{"formula": "amorphous mixed oxide of indium, gallium and zinc in the atomic proportions 2:1:2", "case": "Zn atom (neighbours O at 1.95, 1.95, 2.01 and 2.08 Å; nearest metal Zn at 3.18 Å; 2.48 Å from the defect) at interstitial H (charge +1; as a hydroxyl; nearest metals Zn at 2.5 Å, Zn at 2.5 Å, Ga at 2.5 Å, In at 2.7 Å and In at 3.2 Å)", "xc": "HSE06 ΔSCF on r2SCAN geometries", "remark": "not checked against measurements; a learned potential made the glass; without the cell's charged background, about 0.2 eV higher per unit of positive charge", "core-electron binding energy shift ΔCEBE of Zn 2p from the Zn mean in the defect-free film [eV]": 0.50}
{"formula": "amorphous Ga-Zn oxide (Ga:Zn = 1:5)", "case": "Zn atom (neighbours O at 1.89, 1.94 and 2.07 Å; H at 1.66 Å; nearest metal Zn at 2.73 Å; 1.66 Å from the defect) at an O vacancy holding one H (charge +1; as H on metal; the missing O was bonded to 4 Zn; nearest metals Zn at 1.9 Å, Zn at 2.0 Å, Zn at 2.0 Å, Zn at 2.4 Å and Zn at 3.1 Å)", "xc": "LAK ΔSCF on r2SCAN geometries", "remark": "not checked against measurements; a learned potential made the glass; without the cell's charged background, about 0.2 eV higher per unit of positive charge", "core-electron binding energy shift ΔCEBE of Zn 2p from the Zn mean in the defect-free film [eV]": 0.35}
{"formula": "a-SiO2/a-InGaZnO4 stack", "case": "Zn atom (bonded to 4 O at 1.93 to 2.18 Å; 5.1 Å from the defect's centre; 2.1 Å into the amorphous SiO2 from the interface) at an O vacancy with added H (charge +3; 3.0 Å into the amorphous InGaZnO4 from the interface) in a stack", "xc": "PBEsol ΔSCF on HSE06 geometries", "remark": "atoms' shifts narrowly missed their lab check; one small model of the interface; includes a wider rearrangement of the stack; an unsure alignment; atoms move off their sites; the passivant doesn't stay bonded at the defect; a final state kept from drawing electrons into an empty level; includes this model's interface dipole", "Zn 2p CLS vs. mean BE inside defect-free a-InGaZnO4 [eV]": 2.35, "initial-state part of ΔEB(Zn 2p) w.r.t. the mean EB of interior sites in amorphous InGaZnO4 with the defect absent [eV]": 1.84, "ΔBE(Zn 2p), final-state component, w.r.t. avg. BE inside defect-free a-InGaZnO4 [eV]": 0.51}
{"formula": "non-crystalline InGaZnO4", "case": "metal with a share of the trapped electrons at an O vacancy holding one H (charge -1; with two electrons trapped on metals)", "xc": "LAK ΔSCF on r2SCAN geometries", "remark": "not checked against measurements; a learned potential made the glass; without the cell's charged background, about 0.2 eV higher per unit of positive charge; some sites may ionize in a larger cell; some sites include a lasting rearrangement of the glass; most sites are probably less stable than at charge +1", "mean Zn 2p core-level binding-energy shift over 27 Zn sites (relative to the Zn mean in the defect-free film) [eV]": -0.12, "Zn 2p XPS binding-energy shift from the element's average in the defect-free film (lowest of 27 sites occupied by Zn) [eV]": -0.65, "shift in Zn 2p core-electron binding energy (ΔCEBE) from the Zn average of the film without defects, maximum of 27 zinc sites [eV]": 0.50, "chemical shift of the Zn 2p binding energy with respect to its average in the defect-free film, averaged over the 5 Zn atoms bound to 2 O and 1 H [eV]": 0.17, "Zn 2p BE shift vs. the defect-free film's Zn mean (average of the 15 sites with 3 O as bonded neighbors) [eV]": -0.21, "Zn 2p BE shift vs. the defect-free film's Zn mean (average of the 5 sites with 4 O as bonded neighbors) [eV]": -0.33}
{"formula": "amorphous mixed oxide of indium, gallium and zinc in the atomic proportions 3:1:1", "case": "metal with a share of the trapped electrons at interstitial H (charge -1; with two electrons trapped on metals)", "xc": "HSE06 ΔSCF on r2SCAN geometries", "remark": "not checked against measurements; a learned potential made the glass; without the cell's charged background, about 0.2 eV higher per unit of positive charge; most sites may ionize in a larger cell; some sites aren't minima in HSE06; some sites include a lasting rearrangement of the glass; most sites are probably less stable than at charge +1", "mean Zn 2p core-level binding-energy shift over 8 Zn sites (relative to the Zn mean in the defect-free film) [eV]": -0.10, "Zn 2p XPS binding-energy shift from the element's average in the defect-free film (lowest of 8 sites occupied by Zn) [eV]": -0.44, "shift in Zn 2p core-electron binding energy (ΔCEBE) from the Zn average of the film without defects, maximum of 8 zinc sites [eV]": 0.18}
{"formula": "amorphous In-Zn oxide (In:Zn = 1:2)", "case": "Zn atom (neighbours O at 1.90, 1.91 and 1.96 Å; H at 1.71 Å; nearest metal Zn at 2.88 Å; 1.71 Å from the defect) at an O vacancy holding one H (charge -1; as H on metal; the missing O was bonded to 3 In and 2 Zn; nearest metals In at 1.8 Å, Zn at 2.1 Å, In at 2.3 Å, In at 2.8 Å and Zn at 2.9 Å)", "xc": "LAK ΔSCF on r2SCAN geometries", "remark": "not checked against measurements; a learned potential made the glass; it may ionize in a larger cell; metals trap two of the electrons, and in HSE06 such forms are almost never as stable as charge +1; without the cell's charged background, about 0.2 eV higher per unit of positive charge", "core-electron binding energy shift ΔCEBE of Zn 2p from the Zn mean in the defect-free film [eV]": 0.23}
{"formula": "amorphous ternary oxide containing indium and zinc in a mole ratio of 1 to 5", "case": "Zn atom (with a share of the trapped electrons; neighbours O at 2.00, 2.03 and 2.06 Å; nearest metal Zn at 2.53 Å; 1.88 Å from the defect) at an O vacancy holding one H (charge -1; as H on metal; the missing O was bonded to 4 Zn; nearest metals Zn at 1.7 Å, Zn at 1.8 Å, Zn at 1.9 Å, Zn at 2.1 Å and Zn at 3.2 Å)", "xc": "LAK ΔSCF on r2SCAN geometries", "remark": "not checked against measurements; a learned potential made the glass; it may ionize in a larger cell; metals trap two of the electrons, and in HSE06 such forms are almost never as stable as charge +1; without the cell's charged background, about 0.2 eV higher per unit of positive charge", "core-electron binding energy shift ΔCEBE of Zn 2p from the Zn mean in the defect-free film [eV]": -0.32}
{"formula": "amorphous mixed oxide of indium, gallium and zinc in the atomic proportions 1:1:2", "case": "Zn atom (neighbours O at 1.88, 1.89 and 1.95 Å; nearest metal In at 2.95 Å; 2.12 Å from the defect) at an O vacancy (charge +2; the missing O was bonded to 1 Ga and 3 Zn; nearest metals Zn at 2.1 Å, Zn at 2.3 Å, Ga at 2.9 Å, Zn at 2.9 Å and Zn at 3.4 Å)", "xc": "HSE06 ΔSCF on r2SCAN geometries", "remark": "not checked against measurements; a learned potential made the glass; without the cell's charged background, about 0.2 eV higher per unit of positive charge", "core-electron binding energy shift ΔCEBE of Zn 2p from the Zn mean in the defect-free film [eV]": 0.72}